First-principles data

amorphous-phase HfF₄, ligand transfer F* + HCOOH → HCOO* + HF, which hands HCOO to a top Hf atom (originally bonded to 6 F), 1.39 nm² surface cell; ωB97M-V//r²SCAN+rVV10 (remark: not checked against measurements; one site of one small amorphous model); adsorption energy before reaction (negative if bound): -1.61 eV; reaction energy (from the separated reactants to the separated products): -0.21 eV; reaction energy (from the separated reactants to the adsorbed products, before desorption): -0.54 eV; desorption energy of the gaseous product: 0.33 eV; reaction energy (from the separated reactants to the separated products, in the surface's lowest form found): -0.41 eV
diamond (C), pair made of an oxygen substitutional and an oxygen substitutional (O(C)–O(C)), charge -1, spin 1/2, about Cs symmetry, nucleus: O with 2 C at 1.38 Å, part of the defect, 2.04 Å from the atom with the most spin; HSE06; net p spin on the atom (in its PAW sphere): 0.072 electrons
polar orthorhombic (Pca21) Hf0.5Zr0.5O2 with Zn on 3.12% of the cation sites and compensating vacancies on 1.56% of the O sites, clamped to the polar phase's (001) plane at -2% biaxial strain, in its own lowest orientation, one quasi-random Zr16Hf15ZnO63 cell; r²SCAN+rVV10; effective coordination number of Zn: 4.8; mean bond length of Zn: 2.077 Å; effective coordination number of Hf: 6.7; mean bond length of Hf: 2.125 Å; effective coordination number of Zr: 6.6; mean bond length of Zr: 2.140 Å
4 layers of GaSe stacked AbbA CaaC AbbA BccB (anion sites in capitals), stacking written from the bottom layer up, anion sites capitalized; rev-vdW-DF2 with spin-orbit coupling (remark: not checked against measurements); calculated band gap: 1.01 eV
In₂O₃ (amorphous), O atom (neighbours In at 2.11 Å (which has 5 O), In at 2.15 Å (5 O), In at 2.19 Å (6 O)), quenched sample no. 7, free of defects, convolved with a 1 eV broadening function, energies calibrated on the observed peak of ZnO; LAK with a full core hole on r²SCAN geometries (remark: not checked against measurements; a learned potential made the glass); peak cross-section of the O K-edge absorption (1st of 2 peaks): 1.01 Mb; peak cross-section of the O K-edge absorption (2nd of 2 peaks): 0.72 Mb
an adatom of Au on free-standing monolayer WSe2 (2H) under 2% biaxial tension; HSE06 (remark: not checked against measurements); formation energy when neutral (from fcc Au): 2.49 eV
tetragonal HfSiO₄ (I4₁/amd), pair made of phosphorus on the silicon site and nitrogen on the oxygen site (P(Si)–N(O)), charge -1, spin 1/2, about C1 symmetry, nucleus: N with 1 P at 1.56 Å and 2 Hf at 2.10 to 2.20 Å, part of the defect, 4.35 Å from the atom with the most spin; PBEsol on HSE06 geometries (remark: this charge is never the stable one; not a gapped ground state in this method); isotropic ¹⁴N hyperfine coupling a: 0.98 MHz; axial ¹⁴N hyperfine coupling b (A∥ = a + 2b): 0.06 MHz; quadrupole coupling eQVzz/h of ¹⁴N: 1.41 MHz; net spin on the atom (in its Voronoi cell): 0.002 electrons
reaction SiH₂Cl₂* → SiHCl₂* + H* on Ru/Si-terminated CsCl-type RuSi(110) precovered with 7.2 Cl per nm², surface cell area 0.97 nm²; r²SCAN+rVV10//rev-vdW-DF2 (remark: not checked against measurements; the layer rearranges into a higher form than its reference, and a lower one may exist; an adsorbed state may be short-lived); reaction energy (each species adsorbed separately): 0.03 eV
amorphous ternary oxide containing gallium and zinc in a mole ratio of 5 to 1, O atom (bonded to 3 Ga; to 2 Ga and 1 Zn without the defect; 2.49 Å from the defect) at an O vacancy holding one H (charge +1; as H on metal; the missing O was bonded to 3 Ga; nearest metals Ga at 1.7 Å, Ga at 2.7 Å, Ga at 2.8 Å, Ga at 3.1 Å and Ga at 3.4 Å); r2SCAN (remark: not checked against measurements; a learned potential made the glass; without the cell's charged background, about 0.2 eV higher per unit of positive charge; with the core hole its sign may differ); initial-state O 1s binding-energy shift (relative to its element's mean in the defect-free film): 0.03 eV; initial-state O 1s binding-energy shift (relative to the same atom without the defect): 0.12 eV
PdSi (Pnma), added Si atom, having taken the site of one Pd, which it pushed off; r²SCAN + dilute-defect thermodynamics (remark: not checked against measurements); effective formation energy at low temperature (stoichiometric crystal): 2.50 eV
β-phase Si₃N₄ (0001) surface functionalized with NH₂ at 6.0 groups/nm² and NH at 6.0 groups/nm², etch step (*N)ZrF3 + HF(g) + H2O(g) → *NH + H2O(g) + ZrF4(g) (HF breaking the last Zr-N back bond, with H2O as the proton's relay; once the site has reacted with 2 HF; Zr in place of the reacting Si atom; the site also has a dative bond to *NH2), 1.50 nm² surface cell; r²SCAN+rVV10 (remark: this method missed its lab check on barriers; a higher saddle may lie on the way); activation barrier (from the adsorbed state): 1.05 eV; transition-state energy (relative to the separated reactants): -0.58 eV; reverse barrier (from the adsorbed products): 1.74 eV; overall barrier (largest rise from any state to a later one, desorption included): 2.66 eV
4H-SiC (P63mc), S on C's site next to interstitial H, on the quasi-cubic site of C, net spin 0 μB at charge +3 and 1 μB at charge +2; DD-r²SCAN (remark: a lower electronic state was found; it has rearranged away from the named sites; one charge is never the lowest (negative U); the pair isn't bound at some charges; such values missed their lab check); relaxation energy (charge +3, from the geometry of charge +2): 2.70 eV
the reaction Ir(hfac)(CO)2(g) + chd(g) → Ir(s) + 7/6 C6H6(g) + 2 CF3CHO(g) + 2 CO(g), chd: 1,3-cyclohexadiene, hfac: hexafluoroacetylacetonate; ωB97M(2) with measured sublimation enthalpies (remark: the same calculation in ωB97M-V missed its lab check); reaction enthalpy at 298 K: 1.67 eV
(110) MgF₂, ligand transfer F* + Sn(acac)2 → acac* + SnF(acac), which hands acac to a top Mg atom (originally bonded to 5 F), 1.58 nm² surface cell; r²SCAN+rVV10 (remark: this method missed its lab check on barriers; a lower path may exist; a more strongly bound state lies off this path; the saddle may be that of another motion); overall barrier (largest rise from any state to a later one, desorption included): 1.28 eV
aqueous Y-O scission with HF₂⁻ as the etching species (YF₂(H₂O)-OY(OH)₂(H₂O) cluster for Y₂O₃), 3 additional explicit water molecules, 1 M etchant, pathway in which the metal first binds the incoming group; ωB97M-V/SMD//B3LYP-D4 (remark: this method missed its lab check; another path, with a much lower barrier, may be taken instead; the metal has fewer neighbors than in many solids, so may react far more easily than its film; the metal may hold too few waters; ωB97M-V's barriers on metals are below measured ones; forms with a further bridge, which can be much lower, were left out); gas-phase electronic part of the Gibbs energy barrier at 25 °C: 18.8 kJ/mol; continuum solvation part of the Gibbs energy barrier at 25 °C: 31.4 kJ/mol; zero-point part of the Gibbs energy barrier at 25 °C: -12.0 kJ/mol; thermal enthalpy part of the Gibbs energy barrier at 25 °C: 5.2 kJ/mol; entropic (-TΔS) part of the Gibbs energy barrier at 25 °C: -14.7 kJ/mol
hydroxylated α-Al₂O₃(0001) with 15.3 bridging OH per nm², reaction O-H* + O-Mg(OH)* → (O)2Mg* + H2O (condensation; following O-H* + MgCp2 → O-Mg(C5H5)* + CpH and then O-Mg(C5H5)* + H2O → O-Mg(OH)* + CpH; the grafted Mg is bonded to one O and two OH of the surface), 1.37 nm² supercell; r²SCAN+rVV10 (remark: not checked against measurements); activation barrier: 0.29 eV; reverse barrier (from the adsorbed products): 0.01 eV; overall barrier (largest rise from any state to a later one, desorption included): 1.40 eV
MgO, pair made of a vacancy on the magnesium sublattice and gallium on the magnesium site (V(Mg)–Ga(Mg)), +1 charge state, total spin 1, close to C2v; r²SCAN on HSE06 geometries; net spin on all the Ga atoms: 0.00 electrons; net spin on all the Mg atoms: -0.04 electrons; net spin on all the O atoms: 2.04 electrons
hexagonal Pd₂Si (P-62m), nickel diffusion by exchange with a vacancy, at a Pd lattice site with a paired Pd vacancy, rich limits bounded by the pure elements or by spontaneously forming vacancies, no competing compounds included; PBEsol on r²SCAN geometries (remark: the same calculation in r2SCAN missed its lab check; diffusion in real samples may be far faster); activation energy of diffusion with equilibrium vacancies (Pd-rich): 3.03 eV; activation energy of diffusion with equilibrium vacancies (Si-rich): 1.89 eV
hydroxylated β-Ga₂O₃(010) (5.8 terminal + 5.8 bridging OH per nm²) with adsorbed N₂H₄, intact molecule, surface coverage 0.73 nm^-2; ωB97M-V//r²SCAN+rVV10 (remark: not checked against measurements); adsorption energy (negative if bound): -1.49 eV
hexagonal TiB₂ (P6/mmm), interstitial chromium (Crᵢ) diffusion; optB86b-vdW on r²SCAN geometries (remark: not checked against measurements); migration barrier (within the (001) plane): 0.61 eV; migration barrier (in all three dimensions): 2.22 eV
InAl7N8 (Cm), Ce on In's site, an ordered alloy, with chemical potentials relative to the elements of -3.43 eV for Ce and 0 eV for In; r²SCAN with HSE06 band edges (remark: not checked against measurements); formation energy with Fermi level at valence band top (charge +1): 0.10 eV; formation energy with Fermi level at valence band top (charge 0): 3.06 eV; formation energy with Fermi level at valence band top (charge -1): 8.18 eV; formation energy with Fermi level in mid gap: 2.37 eV
ALD surface step Ru(CH₃NC(CH₃)NCH₂)* → Ru* + CH₃NC(CH₃)NCH₂* on the Al/Ru-terminated RuAl(110) slab; rev-vdW-DF2 (remark: the saddle has no imaginary mode on a rigid slab); Ru-N distance in the transition state (breaking bond): 2.65 Å; net Bader charge on the adsorbate in the transition state: -1.50 e; zero-point correction to the forward barrier: 0.04 eV
Si(110) with one Si-H bond per outermost atom, of which 4.8 per nm² are converted to Si-F, recoil ejection of F from the surface, F bonded to 1 surface Si atom and 0.01 Å lower than the highest atom, initial velocity along the outward normal, 1.25 nm² supercell, T = 0 K; r²SCAN molecular dynamics (remark: this method missed its lab check on differences between elements' cohesive energies; from the kinematics of one elastic head-on hit from behind, so not a sputtering threshold); minimum He ion energy to give the threshold recoil: 12.2 eV; minimum Ne ion energy to give the threshold recoil: 7.02 eV; minimum Ar ion energy to give the threshold recoil: 8.03 eV; minimum Kr ion energy to give the threshold recoil: 11.6 eV; minimum Xe ion energy to give the threshold recoil: 15.9 eV; minimum electron energy to give the threshold recoil: 57.5 keV
amorphous ternary oxide containing indium and zinc in a mole ratio of 5 to 1, O atom (bonded to 4 In at 2.10 to 2.27 Å), melt-quench model no. 7, without defects; LAK on r²SCAN geometries (remark: such values missed their lab check; a learned potential made the glass); quadrupole coupling C_Q of ¹⁷O: 1.81 MHz